Calculated properties

With optB88-vdW//r2SCAN+rVV10, we obtain for the reaction Ru(EtCp)2 → Ru(EtCp)* + EtCp* (Ru(EtCp)2 = bis(ethylcyclopentadienyl)ruthenium) at a full inhibitor layer of pyridine (bound by pyridine → C5H4N* + ½ H2; 4.6 per nm²) on bare Mo(110) (1.54 nm² cell) (remark: not checked against measurements; from a constrained structure, not a true saddle) a saddle-point energy relative to the isolated reactants of 6.07 eV, an activation barrier from the adsorbed state of 7.01 eV and a change in transition-state energy on inhibition, inhibited minus uninhibited, most favourable site on each surface of 8.25 eV.

Calculations on the hcp-Ru(0001)/rocksalt-TiN(001) (6 atomic layers)/hcp-Ru(0001) junction (listed from the bottom up, matched at 16:11:16 surface cells, strained by up to 2.1%, each crystal's close-packed rows turned from the last one's by 4° then 4°) with r²SCAN (remark: this method missed its lab check; an idealized interface; a lower structure may exist) yield a work of adhesion Wad of the interface between TiN and the top Ru layer of 2.15 J/m².

With transition-state theory on rev-vdW-DF2//r2SCAN+rVV10, we obtain for the etch step (*Si)3SiH + NH3(g) → (*Si)2SiH(NH2) + *SiH (NH3 breaking the Si-Si back bond) on Si(111) covered by 1 ML H (one per top Si atom) (1.15 nm² cell) (remark: r2SCAN+rVV10 missed its lab check on barriers) a log10 of the rate in s⁻¹ at which a free site reacts over the barrier with the gas at 1 Torr, 25 °C of -24.0, a log10 of the rate in s⁻¹ at which a free site reacts over the barrier with the gas at 1 Torr, 250 °C of -12.7, a log10 of the rate in s⁻¹ at which a free site reacts over the barrier with the gas at 1 Torr, 600 °C of -6.5 and a log10 of the rate constant (s⁻¹) from the adsorbed state at 25 °C of -17.1.

Calculations on a Ga atom (bonded to 4 O at 1.81 to 1.85 Å) in amorphous InGaZnO4 (cooled at 3 K/ps) (defect-free, quenched sample 4) with LAK on r2SCAN geometries (remark: such values missed their lab check; a learned potential made the glass) yield a C_Q(⁷¹Ga) of 27.3 MHz.

With LAK on r2SCAN geometries, we obtain for a Ga atom (bonded to 4 O; 3.85 Å from the defect) at interstitial H (charge -1; as H on metal; nearest metals Ga at 1.8 Å, In at 2.0 Å, In at 2.7 Å, In at 3.1 Å and In at 3.4 Å) in amorphous In-Ga oxide (In:Ga = 1:1) (remark: such values missed their lab check; a learned potential made the glass; usually not the lowest form at this charge; includes a lasting rearrangement of the glass) a C_Q(⁷¹Ga) of 13.8 MHz.

Calculations on an isolated slab with 6 metal-atom layers built from bulk antipolar Pbca HfO2 in the (100) orientation (indexed on a 10.0 × 5.2 × 5.0 Å cell, with 2 HCl taken up on each face per 26 Å² cell) with LDA on r2SCAN+rVV10 geometries (remark: not checked against measurements; sensitive to the arrangement of H) yield a size of the vacuum-level shift from one face to the other of 0.00 eV.

Calculations on Al(CH3)3I(ads) → Al(CH3)3(ads) + I(ads) on Al-terminated Al3Ta(110) with harmonic transition-state theory on RPBE//rev-vdW-DF2 (remark: only an estimate, as no saddle converged) yield a log10(kf/s⁻¹) at 200 °C of 12.0, a log10(kf/s⁻¹) at 300 °C of 12.3, a log10(kf/s⁻¹) at 400 °C of 12.5 and a log10 of the reverse rate constant in s⁻¹ at 300 °C, per site at unit coverages of 11.0.

Calculations on the Σ59 (7-13)[11-2] symmetric tilt grain boundary in rock-salt ZrN with r²SCAN (remark: not checked against measurements) yield a W_sep (work of separation) of 2.22 J/m².

With LAK on r2SCAN geometries, we obtain for an O atom (bonded to 2 In and 2 Zn at 1.89 to 2.34 Å) in amorphous multicomponent oxide with In, Ga and Zn cations in a mole ratio of 3:1:2 (defect-free, quenched sample 7) (remark: such values missed their lab check; a learned potential made the glass) a ¹⁷O quadrupolar coupling constant C_Q of 2.53 MHz.

Calculations on an Ru atom inserted into amorphous Zn2SiO4 (mean over cells' lowest sites) with r²SCAN (remark: not checked against measurements; a learned potential made the glass; charge or spin leaves the guest in some cells; inside a band) yield a (0/-) level relative to the valence band maximum of 3.10 eV.

Calculations on a niobium-for-silicon substitution in titanium disilicide (No. 70) (with a the shortest axis and c the longest) with RPBE + defect scattering theory (remark: not checked against measurements) yield a Tr(Δρ0)/(3c) (c → 0) of 30.2 μΩ cm per at.%.

With r2SCAN+rVV10//rev-vdW-DF2, we obtain for adsorbed Al(CH3)Cl2 on Ni(111) (remark: the same calculation in rev-vdW-DF2 missed its lab check; a bond is so stretched that an adsorbate may be little more than its pieces; some starts fell apart, so it may be short-lived) a ΔE_ads (negative for stable adsorption) of -2.18 eV and a formation energy relative to Al(s), CH4(g), HCl(g) and H2(g) of -3.73 eV.

With HSE06-D3(BJ)//r2SCAN+rVV10, we obtain for the etch step (*O)SiF3 + HF(g) → *OH + SiF4(g) (HF breaking the last Si-O back bond; once the site has reacted with 2 HF) on amorphous SiO2 (4.1 OH/nm²) (at a site where one Si atom starts bonded to F at 1.56, F at 1.57, F at 1.57, O at 1.60 Å, 1.45 nm² cell) (remark: not checked against measurements; a better way to the gas may need less; one patch of a glass that a learned potential made; one site of one small amorphous model; the surface is metastable, as it has a lower form) an E_des of the gaseous product of 0.37 eV.

With r2SCAN-D4//ωB97X-D3(BJ), we obtain for the gas-phase dissociation Si(nBu)Cl3 → SiCl3 + nBu (remark: not checked against measurements) a 0 K bond dissociation energy of 3.54 eV.

Calculations on HfCl4 adsorbed on fluorinated hexagonal La2O3(0001), with 15.0 F per nm² (coverage 0.83 per nm², intact) with RPBE-D3//r2SCAN+rVV10 (remark: not checked against measurements; one of several forms of this termination; the surface is metastable, as it has a lower form; a bond of the surface opens) yield a binding energy to the surface (negative if bound) of -1.08 eV.

Calculations on an O atom (bonded to 4 Hf at 2.11 to 2.59 Å; 4.5 Å from the defect's centre; 3.4 Å into the amorphous HfO2 from the interface) at an O vacancy (charge +1; spin moment 1 μB; 4.1 Å into the amorphous HfO2 from the interface) in a stack of a-HfO2 on a-Al2O3 with PBEsol ΔSCF on HSE06 geometries (remark: atoms' shifts narrowly missed their lab check; one small model of the interface; includes a wider rearrangement of the stack) yield an oxygen 1s chemical shift excluding final-state screening, referred to the average photoemission line inside the amorphous HfO2 film without the defect of 0.05 eV and a core-hole screening part of the oxygen 1s XPS peak shift from the mean position inside the defect-free amorphous HfO2 layer of -0.15 eV.